Relaxed structures from a DFT study of a Ga vacancy near the interface of Al2O3 on In0.5Ga0.5As(110)

They can include metastable forms and reference structures, such as a clean host or a free molecule. Learned potentials proposed many of the starting structures, and made any amorphous part.

A periodic cell (Al60As54Ga29H4In24O90, charge -1, net moment 2 μB), relaxed in HSE06:
261
Lattice="11.849 0 0 0 12.4576 0 0.4713 -0.3127 30.4117" pbc="T T T"
As 1.655 4.155 0.151
As 1.629 8.27 0.205
As 7.367 8.294 0.2
As 1.634 0.013 0.325
As 7.813 4.173 0.441
Ga 3.095 6.225 0.495
Ga 9.072 1.941 0.676
Ga 8.904 6.485 0.684
Ga 8.955 10.059 0.743
As 7.744 12.308 0.845
Ga 2.759 2.125 0.902
Ga 2.728 10.334 0.87
H 8.564 12.323 2.124
In 0.233 4.146 2.37
In 6.11 4.186 2.515
In 0.281 8.246 2.463
In 6.055 8.241 2.49
In 0.174 12.388 2.521
As 4.463 2.129 2.648
As 10.496 2.057 2.642
As 4.437 6.189 2.583
As 10.449 6.22 2.574
As 4.401 10.29 2.659
As 10.456 10.267 2.662
In 5.859 12.417 2.754
As 1.691 4.117 4.589
As 7.665 4.1 4.609
As 1.748 8.237 4.644
As 7.622 8.253 4.602
As 1.684 -0.039 4.682
As 7.613 -0.032 4.712
Ga 3.066 2.047 4.728
Ga 9.073 2.034 4.725
Ga 3.119 6.152 4.667
Ga 9.019 6.189 4.652
Ga 8.987 10.333 4.688
Ga 3.064 10.34 4.759
In 11.876 3.983 6.625
In 11.839 0.056 6.723
In 6.087 4.063 6.723
As 4.46 6.132 6.733
As 10.386 6.159 6.708
In 6.03 8.227 6.702
In 11.936 8.255 6.67
As 10.35 10.341 6.741
As 4.468 1.989 6.776
As 4.488 10.348 6.779
In 6.158 -0.046 6.922
As 10.155 2.062 6.921
As 1.64 4.035 8.737
As 1.685 8.198 8.748
Ga 3.041 1.982 8.82
As 7.725 4.007 8.756
Ga 3.032 6.096 8.756
Ga 8.979 6.124 8.761
As 7.629 8.214 8.773
Ga 3.046 10.281 8.795
Ga 8.908 10.36 8.786
As 1.658 12.363 8.772
As 7.85 0.116 8.914
In 6.07 3.943 10.802
In 11.908 3.993 10.835
As 4.463 6.046 10.774
In 6.015 8.149 10.829
In 11.937 8.176 10.823
As 4.442 10.239 10.847
As 10.32 10.238 10.833
In 6.071 12.296 10.79
As 4.433 1.904 10.88
As 10.34 6.091 10.86
In 11.94 12.3 10.873
As 10.321 1.901 11.004
Ga 3.098 6.045 12.822
Ga 8.875 10.274 12.843
As 1.718 3.978 12.916
Ga 8.92 6.037 12.9
As 1.737 8.137 12.86
As 7.575 8.13 12.943
Ga 3.137 10.21 12.931
As 1.742 12.268 12.941
Ga 3.1 1.904 12.977
Ga 8.901 1.881 13.034
As 7.542 3.975 12.982
As 7.477 12.312 13.027
In 11.818 8.132 14.78
As 10.261 10.194 14.831
As 10.329 6.004 14.937
In 11.872 12.23 14.902
As 10.451 1.92 14.998
In 12.011 3.993 15.015
As 4.342 6.06 14.956
In 6 8.095 15.048
As 4.49 10.223 15.042
As 4.432 1.9 15.136
In 5.972 3.994 15.101
In 6.17 -0.129 15.342
Ga 2.551 6.316 16.648
Ga 2.753 9.913 16.756
Ga 8.955 10.219 16.912
Ga 2.812 1.934 17.011
As 7.884 3.784 16.97
Ga 8.984 5.981 17.009
As 1.668 12.199 16.971
As 1.063 8.173 17.064
As 7.579 8.034 17.183
Ga 9.56 1.739 17.306
As 1.462 4.135 17.309
As 7.813 -0.085 17.427
O 3.547 6.654 18.245
H 3.472 9.475 18.223
H 7.114 3.87 18.272
O 10.366 9.989 18.292
O 10.74 2.806 18.467
O 9.949 5.532 18.847
O 3.407 1.467 18.911
O 10.494 0.475 19.029
O 4.973 4.114 19.118
Al 11.302 4.413 19.069
Al 11.022 11.344 19.2
Al 2.122 0.147 19.312
Al 3.812 5.374 19.393
Al 3.858 8.006 19.357
Al 7.068 8.48 19.627
O 5.264 9.102 19.584
Al 9.764 9.13 19.736
O 8.081 9.904 19.69
O 0.815 11.193 19.781
O 8.791 7.69 19.878
Al 11.167 1.821 19.956
Al 4.013 2.743 19.975
O 6.298 11.617 20.09
O 2.794 4.154 20.218
Al 9.002 6.053 20.248
O 3.251 11.274 20.213
O 1.115 1.38 20.27
O 2.294 8.381 20.305
O 5.938 2.352 20.425
Al 6.233 4.073 20.37
O 0.709 5.735 20.414
O 4.553 6.647 20.403
Al 4.913 10.64 20.383
O 7.348 5.425 20.514
Al 1.93 10.11 20.535
O 10.956 3.619 20.732
O 11.301 8.568 20.68
Al 6.33 0.729 20.774
O 10.097 10.768 20.765
Al 8.119 11.24 20.757
Al 0.81 7.424 20.879
O 8.062 0.572 21.114
O 6.739 7.987 21.405
Al 1.666 4.66 21.479
Al 5.898 6.403 21.55
O 10.681 1.216 21.685
O 3.551 2.19 21.662
Al 1.863 1.827 21.792
O 5.402 4.59 21.859
O 9.841 5.958 21.865
Al 11.216 9.979 21.968
O 5.241 0.447 22.077
O 5.005 10.22 22.141
Al 9.032 1.447 22.236
Al 10.238 4.232 22.235
O 1.229 9.986 22.156
O 7.777 10.528 22.395
O 1.15 3.243 22.512
O 8.769 3.177 22.61
Al 6.49 9.285 22.56
O 2.623 5.481 22.71
O 0.587 7.115 22.703
O 1.43 0.542 22.96
Al 4.823 2.01 22.985
Al 10.65 7.187 22.99
Al 11.484 0.455 23.056
O 5.173 6.654 23.131
O 10.448 8.916 23.182
Al 4.321 5.079 23.311
O 11.068 11.273 23.291
Al 4.775 11.648 23.257
O 8.963 0.475 23.713
O 11.152 4.42 23.719
Al 1.983 9.706 23.726
O 2.902 8.224 23.84
O 6.463 2.011 23.873
Al 1.973 6.663 23.906
Al 7.977 11.427 23.947
O 4.292 3.463 24.024
Al 7.617 3.338 24.107
O 3.215 10.948 24.142
O 4.102 0.779 24.156
O 6.163 8.757 24.186
O 6.281 11.739 24.19
Al 0.486 3.032 24.295
O 11.197 1.598 24.36
Al 4.539 7.687 24.395
Al 2.36 0.599 24.487
O 6.943 4.788 24.645
O 10.144 6.744 24.613
Al 10.738 10.075 24.592
O 2.081 2.277 24.945
O 3.614 6.062 24.895
O 0.713 9.725 24.915
O 8.887 10.319 24.949
Al 9.524 1.322 25.226
Al 6.029 0.721 25.265
O 8.837 2.957 25.346
Al 11.256 5.373 25.258
O 0.923 6.436 25.385
Al 3.709 2.834 25.561
O 12.115 3.878 25.854
Al 6.569 8.53 25.903
O 2.061 -0.153 26.044
O 7.74 0.518 25.952
Al 3.333 11.08 25.987
O 7.545 7.038 26.069
Al 9.294 7.063 26.147
O 4.835 8.202 26.115
O 5.028 1.844 26.323
Al 6.867 5.339 26.279
O 4.948 11.501 26.293
O 10.789 10.351 26.364
Al 3.793 5.652 26.628
O 3.006 4.027 26.724
O 10.216 5.68 26.75
O 2.536 9.752 26.822
Al 0.667 9.985 26.77
Al 9.003 10.133 26.774
O 10.107 1.459 26.871
O 7.156 9.85 26.907
O 5.384 5.472 27.054
Al 1.194 6.857 27.135
Al 9.002 3.085 27.152
Al 1.338 3.705 27.258
O 9.468 8.404 27.269
O 2.912 7.003 27.418
O 7.743 4.336 27.475
Al 3.753 8.604 27.504
O 12.163 8.314 27.576
Al 7.942 0.378 27.717
Al 5.778 10.768 27.672
Al 1.771 0.352 27.838
O 0.958 2.009 27.818
O 0.757 5.311 27.94
O 0.512 11.488 27.956
O 9.091 11.502 27.962
Al 4.976 1.243 28.07
O 3.416 0.57 28.231
Al 11.098 1.888 28.245
O 6.303 -0.088 28.277
O 8.064 2.023 28.267
O 10.421 3.543 28.305
Al 10.871 5.246 28.343
O 4.767 9.611 28.454
Al 10.676 8.286 28.616
Al 10.735 11.512 28.785
Al 6.973 3.348 28.854
O 5.452 2.602 29.001
O 10.519 6.64 29.336
O 10.707 0.734 29.489
O 10.586 9.844 29.479
H 4.631 5.928 29.744

A periodic cell (Al60As54Ga29H4In24O90, charge -2, net moment 1 μB), relaxed in HSE06:
261
Lattice="11.849 0 0 0 12.4576 0 0.4713 -0.3127 30.4117" pbc="T T T"
As 1.65 4.146 0.146
As 1.617 8.258 0.195
As 7.364 8.274 0.198
As 1.635 0.011 0.307
As 7.799 4.156 0.445
Ga 3.091 6.217 0.494
Ga 9.058 1.926 0.682
Ga 8.894 6.462 0.692
Ga 8.95 10.036 0.747
Ga 2.724 10.323 0.845
As 7.736 12.29 0.828
Ga 2.762 2.122 0.898
H 8.555 12.309 2.107
In 0.233 4.144 2.377
In 6.103 4.184 2.535
In 0.269 8.234 2.461
In 6.051 8.234 2.493
In 0.169 12.384 2.507
As 4.459 2.126 2.642
As 10.495 2.053 2.624
As 4.428 6.186 2.585
As 10.437 6.21 2.578
As 4.394 10.283 2.628
As 10.453 10.261 2.656
In 5.853 12.409 2.746
As 1.679 4.123 4.599
As 7.67 4.1 4.617
As 1.73 8.229 4.639
As 7.619 8.262 4.603
As 1.688 -0.039 4.655
As 7.603 -0.026 4.694
Ga 9.086 2.029 4.717
Ga 3.058 2.057 4.727
Ga 3.113 6.151 4.678
Ga 9.014 6.195 4.672
Ga 3.043 10.331 4.724
Ga 8.982 10.346 4.691
In 11.852 0.089 6.702
In 11.873 3.986 6.659
In 6.095 4.065 6.738
As 4.461 6.142 6.742
As 10.383 6.17 6.724
In 6.024 8.243 6.71
In 11.924 8.275 6.682
As 4.452 10.344 6.736
As 10.355 10.369 6.733
As 4.463 2.004 6.767
In 6.116 -0.068 6.893
As 10.148 2.058 6.906
As 1.643 -0.024 8.774
As 7.81 0.154 8.835
Ga 3.038 2.044 8.82
As 1.629 4.091 8.774
As 7.701 4.087 8.808
Ga 3.019 6.146 8.765
Ga 8.996 6.178 8.801
As 1.678 8.256 8.757
As 7.635 8.261 8.772
Ga 3.026 10.349 8.766
Ga 8.893 10.419 8.776
As 10.134 2.073 10.676
In 6.097 -0.063 10.777
In 11.838 0.086 10.836
As 4.447 6.148 10.792
In 6.014 8.239 10.825
In 11.928 8.287 10.841
As 4.452 10.339 10.787
As 10.333 10.366 10.815
As 4.445 1.993 10.885
In 11.88 3.982 10.892
In 6.061 4.059 10.851
As 10.385 6.169 10.877
Ga 3.083 6.167 12.839
Ga 3.123 10.343 12.841
Ga 8.887 10.382 12.819
As 1.701 -0.07 12.877
Ga 9.038 2.027 12.86
As 1.741 4.086 12.921
Ga 8.958 6.171 12.906
As 7.584 8.242 12.937
As 1.734 8.265 12.879
As 7.558 0.011 12.982
Ga 3.095 1.994 12.976
As 7.593 4.094 12.989
In 11.839 -0.101 14.843
As 10.255 10.296 14.841
As 10.442 2.059 14.931
In 11.925 8.321 14.905
As 4.542 10.404 14.88
In 5.958 4.087 15.05
In 12.034 4.102 15.007
As 4.346 6.169 14.969
As 10.414 6.17 14.958
In 5.972 8.226 15.014
As 4.434 1.986 15.139
In 6.238 -0.007 15.273
Ga 2.588 6.455 16.687
Ga 2.981 10.285 16.738
As 1.581 -0.102 16.934
As 7.856 3.886 16.936
Ga 8.941 10.284 16.917
Ga 2.79 2.012 17.002
Ga 8.99 6.059 16.953
As 1.33 8.466 17.137
Ga 9.476 1.856 17.171
As 7.557 8.094 17.16
As 1.466 4.241 17.329
As 7.807 0 17.435
H 3.907 10.355 18.035
H 7.133 3.989 18.263
O 3.576 6.632 18.327
O 10.338 9.956 18.3
O 10.714 2.736 18.427
O 9.948 5.504 18.841
O 3.401 1.437 18.905
Al 11.26 4.338 18.994
O 10.447 0.408 19.128
O 4.975 4.053 19.141
Al 11.008 11.299 19.214
Al 2.106 0.131 19.285
Al 3.777 5.271 19.395
Al 3.872 7.841 19.565
Al 7.051 8.427 19.611
O 5.176 9.016 19.591
Al 9.748 9.081 19.736
O 8.056 9.853 19.699
O 0.812 11.15 19.748
Al 11.147 1.77 19.946
O 8.774 7.639 19.881
Al 4.021 2.668 19.993
O 6.279 11.552 20.078
O 2.788 4.063 20.245
Al 9.01 6.003 20.247
O 1.101 1.343 20.271
Al 4.868 10.602 20.338
O 3.219 11.282 20.273
O 5.942 2.29 20.419
Al 6.236 4.009 20.39
O 2.327 8.373 20.362
O 7.351 5.37 20.541
O 0.784 5.737 20.469
O 4.529 6.487 20.51
Al 1.916 10.104 20.554
O 10.953 3.589 20.695
O 11.299 8.516 20.693
Al 6.328 0.665 20.758
O 10.077 10.695 20.783
Al 8.119 11.185 20.765
Al 0.826 7.405 20.932
O 8.053 0.509 21.128
O 6.703 7.932 21.392
Al 1.678 4.614 21.5
Al 5.937 6.31 21.598
O 10.68 1.207 21.715
O 3.55 2.125 21.681
Al 1.854 1.778 21.791
O 5.447 4.492 21.918
O 9.851 5.91 21.867
Al 11.196 9.924 21.982
O 5.259 0.405 22.083
O 4.989 10.177 22.115
Al 9.022 1.399 22.24
Al 10.251 4.177 22.222
O 1.207 9.943 22.166
O 7.766 10.47 22.399
O 1.143 3.193 22.522
Al 6.465 9.241 22.546
O 8.766 3.133 22.607
O 2.633 5.42 22.745
O 0.592 7.094 22.748
O 1.421 0.496 22.967
Al 4.829 1.96 22.994
Al 10.65 7.136 23.002
Al 11.475 0.412 23.068
O 5.2 6.581 23.17
O 10.433 8.864 23.195
Al 4.771 11.6 23.244
Al 4.331 5.016 23.34
O 11.054 11.227 23.297
O 8.955 0.425 23.718
O 11.148 4.368 23.723
Al 1.979 9.653 23.73
O 2.908 8.173 23.843
O 6.464 1.961 23.887
Al 1.978 6.611 23.931
Al 7.97 11.374 23.947
O 4.29 3.404 24.049
Al 7.617 3.292 24.107
O 3.212 10.895 24.142
O 4.1 0.723 24.157
O 6.15 8.716 24.18
O 6.274 11.684 24.19
Al 0.483 2.979 24.305
O 11.196 1.544 24.384
Al 4.541 7.633 24.408
Al 2.357 0.549 24.491
O 10.141 6.69 24.622
Al 10.731 10.028 24.599
O 6.948 4.742 24.652
O 3.613 6.017 24.918
O 0.709 9.674 24.918
O 2.078 2.226 24.956
O 8.88 10.27 24.954
Al 9.515 1.271 25.233
Al 6.025 0.666 25.268
O 8.835 2.91 25.349
Al 11.253 5.321 25.266
O 0.921 6.385 25.402
Al 3.702 2.778 25.58
O 12.115 3.83 25.862
Al 6.568 8.491 25.898
O 2.059 -0.205 26.048
O 7.736 0.469 25.958
Al 3.333 11.033 25.988
O 7.542 6.997 26.067
O 4.838 8.156 26.124
Al 9.292 7.015 26.154
O 5.03 1.793 26.328
Al 6.867 5.296 26.283
O 4.949 11.451 26.295
O 10.785 10.306 26.366
Al 3.792 5.601 26.648
O 3.002 3.977 26.74
O 10.211 5.629 26.757
O 2.537 9.702 26.82
Al 0.665 9.939 26.773
Al 9 10.087 26.779
O 10.096 1.412 26.879
O 7.154 9.805 26.91
O 5.386 5.423 27.063
Al 1.192 6.812 27.149
Al 8.999 3.04 27.156
Al 1.334 3.659 27.276
O 9.466 8.358 27.271
O 2.911 6.957 27.429
O 7.745 4.296 27.477
Al 3.752 8.559 27.514
O 12.159 8.27 27.577
Al 7.944 0.335 27.724
Al 5.777 10.725 27.677
O 0.956 1.959 27.822
Al 1.772 0.299 27.859
O 0.749 5.267 27.949
O 0.512 11.433 27.956
O 9.089 11.456 27.962
Al 4.981 1.198 28.075
O 3.423 0.523 28.218
Al 11.097 1.839 28.247
O 6.304 -0.133 28.281
O 8.056 1.983 28.27
O 10.421 3.495 28.307
Al 10.864 5.2 28.354
O 4.764 9.571 28.46
Al 10.673 8.244 28.622
Al 10.735 11.467 28.786
Al 6.97 3.313 28.861
O 5.448 2.563 29.001
O 10.516 6.6 29.337
O 10.711 0.682 29.483
O 10.585 9.802 29.478
H 4.625 5.922 29.74

A periodic cell (Al60As54Ga29H4In24O90, charge -3), relaxed in HSE06:
261
Lattice="11.849 0 0 0 12.4576 0 0.4713 -0.3127 30.4117" pbc="T T T"
As 1.635 4.146 0.146
As 1.604 8.264 0.194
As 7.363 8.287 0.193
As 1.622 0.015 0.31
As 7.791 4.179 0.461
Ga 3.077 6.219 0.496
Ga 9.046 1.952 0.697
Ga 8.89 6.479 0.705
Ga 8.94 10.059 0.746
As 7.721 12.311 0.822
Ga 2.744 2.124 0.913
Ga 2.713 10.325 0.857
H 8.53 12.326 2.107
In 0.214 4.142 2.384
In 0.251 8.239 2.464
In 6.043 8.227 2.494
In 0.148 12.385 2.517
As 4.441 2.123 2.649
As 10.474 2.054 2.638
In 6.089 4.182 2.561
As 4.41 6.184 2.584
As 10.424 6.212 2.586
As 4.381 10.272 2.636
As 10.429 10.263 2.662
In 5.833 12.404 2.757
As 1.656 4.112 4.602
As 1.698 8.218 4.642
As 7.591 8.238 4.613
As 1.687 12.397 4.648
As 7.575 -0.042 4.707
Ga 3.04 2.049 4.745
Ga 9.054 2.02 4.738
As 7.626 4.084 4.654
Ga 3.082 6.146 4.679
Ga 8.987 6.165 4.684
Ga 3.028 10.31 4.742
Ga 8.95 10.325 4.705
In 11.843 0.04 6.69
In 11.834 3.96 6.661
As 4.416 6.119 6.735
As 10.324 6.127 6.746
In 5.984 8.217 6.729
In 11.87 8.226 6.681
As 10.323 10.332 6.742
As 4.44 2.008 6.776
In 6.088 4.087 6.849
As 4.425 10.326 6.763
As 10.157 1.995 6.899
In 6.076 12.385 6.912
As 1.609 -0.084 8.789
Ga 2.996 1.99 8.818
As 7.788 3.844 8.792
As 1.589 4.044 8.777
Ga 2.976 6.11 8.764
Ga 8.835 6.053 8.794
As 1.632 8.211 8.752
As 7.61 8.218 8.778
Ga 2.987 10.304 8.8
Ga 8.838 10.385 8.784
As 7.777 0.128 8.852
As 10.131 1.944 10.714
In 6.057 4.029 10.721
In 6.042 -0.109 10.773
As 4.408 6.084 10.788
As 10.311 6.082 10.848
In 5.97 8.18 10.816
In 11.859 8.197 10.816
As 4.413 10.281 10.841
As 10.294 10.294 10.821
In 11.835 -0.005 10.884
As 4.415 1.963 10.872
In 11.821 3.906 10.885
Ga 3.048 6.097 12.82
Ga 8.838 10.312 12.814
Ga 8.998 1.93 12.873
As 1.705 4.019 12.912
As 7.524 3.987 12.942
Ga 8.885 6.052 12.868
As 1.689 8.183 12.851
As 7.548 8.158 12.934
Ga 3.099 10.25 12.916
As 1.711 12.303 12.916
As 7.487 -0.079 12.999
Ga 3.072 1.936 12.954
In 11.794 8.175 14.783
As 10.232 10.235 14.822
As 10.431 1.963 14.946
As 10.317 6.034 14.915
In 11.851 12.272 14.872
In 5.937 4.015 15.029
In 12.003 4.02 14.996
As 4.315 6.09 14.954
In 5.973 8.126 15.032
As 4.476 10.264 15.033
As 4.413 1.912 15.129
In 6.189 -0.095 15.31
Ga 2.533 6.333 16.649
Ga 2.751 9.928 16.748
As 7.835 3.843 16.936
Ga 8.961 10.256 16.916
Ga 2.8 1.926 16.998
Ga 8.97 6.019 16.964
As 1.63 12.202 16.987
As 1.055 8.194 17.07
Ga 9.457 1.829 17.174
As 7.57 8.064 17.178
As 1.444 4.136 17.319
As 7.807 -0.044 17.439
H 3.478 9.457 18.226
H 7.131 3.886 18.279
O 3.54 6.654 18.252
O 10.381 9.971 18.3
O 10.671 2.738 18.439
O 9.943 5.509 18.832
O 3.42 1.46 18.916
Al 11.246 4.334 18.978
O 10.476 0.416 19.126
O 4.981 4.111 19.12
Al 11.059 11.316 19.202
Al 2.137 0.146 19.309
Al 3.812 5.368 19.389
Al 3.876 8.007 19.352
Al 7.09 8.473 19.622
O 5.285 9.097 19.599
Al 9.785 9.118 19.747
O 8.101 9.895 19.701
O 0.846 11.174 19.8
Al 11.157 1.787 19.944
O 8.815 7.679 19.886
Al 4.027 2.735 19.974
O 6.326 11.607 20.101
O 2.818 4.141 20.232
Al 9.027 6.04 20.242
O 3.283 11.28 20.229
O 1.122 1.373 20.268
O 2.337 8.39 20.336
O 5.956 2.351 20.43
Al 6.247 4.073 20.363
O 4.574 6.636 20.398
Al 4.939 10.635 20.392
O 7.367 5.421 20.522
O 0.782 5.77 20.475
Al 1.971 10.113 20.554
O 10.971 3.611 20.691
O 11.328 8.553 20.705
Al 6.358 0.725 20.767
O 10.115 10.734 20.785
Al 8.16 11.238 20.756
Al 0.859 7.439 20.918
O 8.084 0.569 21.131
O 6.762 7.981 21.41
Al 1.698 4.662 21.49
Al 5.917 6.398 21.546
O 10.708 1.239 21.715
O 3.566 2.177 21.666
Al 1.872 1.822 21.785
O 5.425 4.584 21.866
O 9.876 5.948 21.863
Al 11.241 9.966 21.978
O 5.274 0.448 22.081
Al 9.054 1.449 22.244
Al 10.285 4.222 22.215
O 1.256 9.98 22.172
O 5.029 10.219 22.154
O 7.8 10.525 22.399
O 1.166 3.239 22.514
O 8.8 3.182 22.611
Al 6.515 9.281 22.562
O 2.649 5.468 22.739
O 0.62 7.138 22.747
O 1.45 0.539 22.963
Al 4.846 2.008 22.979
Al 10.679 7.181 22.992
Al 11.506 0.452 23.068
O 5.197 6.651 23.134
O 10.466 8.909 23.196
Al 4.35 5.074 23.319
O 11.092 11.268 23.299
Al 4.802 11.652 23.264
O 8.987 0.474 23.721
O 11.177 4.409 23.72
Al 2.009 9.699 23.739
O 6.493 2.017 23.871
Al 2.001 6.66 23.926
O 2.934 8.221 23.86
Al 8.004 11.423 23.945
O 4.32 3.457 24.029
Al 7.651 3.344 24.103
O 3.233 10.952 24.15
O 4.127 0.777 24.154
O 6.191 8.752 24.192
O 6.31 11.746 24.196
Al 0.513 3.024 24.301
O 11.226 1.588 24.38
Al 4.569 7.679 24.405
Al 2.385 0.587 24.49
O 6.967 4.788 24.648
O 10.17 6.732 24.616
Al 10.76 10.068 24.597
O 2.108 2.269 24.943
O 3.649 6.057 24.909
O 0.737 9.717 24.922
O 8.906 10.318 24.953
Al 9.547 1.322 25.235
Al 6.071 0.738 25.256
O 8.864 2.96 25.348
Al 11.285 5.362 25.262
O 0.951 6.426 25.401
Al 3.731 2.825 25.562
O 12.147 3.87 25.86
Al 6.596 8.524 25.909
O 7.768 0.529 25.958
Al 3.352 11.08 26.002
O 2.079 -0.157 26.051
O 7.572 7.031 26.07
O 4.866 8.192 26.125
Al 9.323 7.051 26.15
O 5.056 1.838 26.317
Al 6.893 5.334 26.283
O 4.973 11.476 26.293
O 10.809 10.341 26.364
Al 3.818 5.641 26.641
O 3.029 4.016 26.73
O 10.241 5.665 26.752
O 2.56 9.742 26.826
Al 0.687 9.975 26.776
Al 9.028 10.125 26.778
O 10.126 1.462 26.879
O 7.183 9.842 26.913
O 5.411 5.462 27.06
Al 9.028 3.082 27.16
Al 1.218 6.851 27.151
Al 1.362 3.695 27.28
O 9.492 8.395 27.266
O 2.938 6.996 27.423
O 7.771 4.335 27.476
Al 3.778 8.597 27.513
O 12.18 8.307 27.575
Al 7.97 0.378 27.724
Al 5.803 10.761 27.675
O 0.98 1.994 27.822
Al 1.792 0.333 27.873
O 0.777 5.306 27.947
O 0.532 11.465 27.954
O 9.114 11.498 27.955
Al 5.004 1.235 28.066
O 3.449 0.55 28.212
O 6.329 -0.093 28.271
Al 11.121 1.879 28.257
O 8.083 2.024 28.271
O 10.446 3.536 28.311
Al 10.891 5.24 28.354
O 4.795 9.604 28.46
Al 10.695 8.278 28.625
Al 10.756 11.501 28.792
Al 6.992 3.35 28.862
O 5.469 2.605 28.981
O 10.534 6.636 29.332
O 10.73 0.713 29.481
O 10.596 9.836 29.475
H 4.599 5.923 29.73
